Formula  System  Functional  Remark  Result
O vacancy with Mg in place of Hf beside it near the interface of amorphous HfO2 on amorphous SiO2  0.3 Å into the amorphous HfO2 from interface 1  r²SCAN  one site in one model; a metastable level in HSE06; the glass itself may hold the carrier; the same calculation in HSE06 missed its lab check  transition level above valence band of amorphous HfO2 (0/-1) 4.39 eV
N on O's site near the interface of amorphous HfO2 on amorphous InGa3Zn2O8  1.9 Å into the amorphous HfO2 from interface 1, at a site bonded to 3 Hf + 1 Zn  HSE  one site in one model; includes a wider rearrangement of the stack; not converged with the cell's size; this method missed its lab check  transition level above valence band of amorphous HfO2 (+4/-1) 2.24 eV; transition level below conduction band of amorphous HfO2 (+4/-1) 3.32 eV
near-interfacial V_O defect with one H atom added, a-HfO$_2$ on a-Al$_2$O$_3$  0.1 Å into the amorphous Al2O3 from interface 1  r²SCAN  one site in one model; the glass itself may hold the carrier; the same calculation in HSE06 missed its lab check  transition level above valence band of amorphous HfO2 (+1/-1) 3.88 eV